Simulation summary

[DFT-PBE] AuCuSn2 (space group Pnnm), (001) surface, 4.4 Å film: work function = 4.30 eV
[AM05] Zr2Ge2PCl (space group #99), Se on the P site (Se(P)), 1 in 4 (remark: doubtful): density of states within about 0.4 eV of the Fermi level = 0.282 states/eV per atom
[DFT-PBE] (10-10)-oriented epsilon-TaN surface (space group #189), 6.0 Å film: density of states within about 0.2 eV of the Fermi level = 0.445 states/eV per atom
[PBE+D3(BJ)] In2PBr (space group #31): lattice constant a = 3.855 Å, lattice constant b = 11.22 Å, lattice constant c = 5.472 Å
[r²SCAN+SOC] BiTeI (space group P3m1), sheet, 2 layers: hole mass (harmonic mean over directions) = 0.718 m_e
[DFT (LDA)] AgAlTe2 (space group #166) (remark: doubtful): density of states within about 0.4 eV of the Fermi level = 0.353 states/eV per atom
[PET-OMAD-S (machine-learned potential)] BaZrTe6 (space group #38) (remark: doubtful: it includes the strain energy of another functional's geometry): energy of formation = -0.72 eV per atom
[PET-OMat-S (machine-learned potential)] Sn3Si5 (space group P1), neutral Si-on-Sn antisite (next to 2 Si and 2 Sn), 32-atom cell, Si-rich: defect formation energy = 0.09 eV
[DFT (LDA)] (11-20)-oriented ordered Ga0.6Al0.4Sb surface (space group #160), 6.6 Å film: ionization potential = 4.89 eV
[DFT-PBEsol] (0001)-oriented Fe2O3 surface (space group #167), 4.4 Å film (remark: doubtful): work function = 4.04 eV [measured: Fe2O3 (α, R-3c): work function 5.4 eV (single crystal, (0001) face, polished and annealed)]
[DFT-PBEsol] (001)-oriented Li4NH surface (space group #88), 4.9 Å film: surface energy = 0.84 J/m²
[DFT-r2SCAN] ScZnSi (space group #187), neutral interstitial H atom (H(i)), 36-atom cell, from the pure elements: defect formation energy = -0.09 eV
[rev-vdW-DF2] Sn4SSe2Te (space group Pm): lattice constant a = 4.586 Å, lattice constant b = 4.210 Å, lattice constant c = 11.70 Å, density = 5.827 g/cm³, mean distance to the nearest neighbour = 2.763 Å, β of the conventional cell = 90.42 °
[DFT-PBEsol] (001)-oriented Ta2O5 surface (space group #12), 3.4 Å film: electron affinity = 4.25 eV [measured: Ta2O5 (phase not stated): electron affinity 3.3 eV]
[DFT-PBE] La3Sn (space group #221), Bi on the Sn site (Bi(Sn)), 1 in 8: lattice constant a = 5.052 Å, mean distance from the doped site to its 12 nearest neighbours = 3.600 Å, change in volume per atom = 0.259 %
[vdW-DF-C09] Hf2TiSe3Te3 (space group #8), atomically thin sheet, 1 layer: density of states within about 0.2 eV of the Fermi level = 0.253 states/eV per atom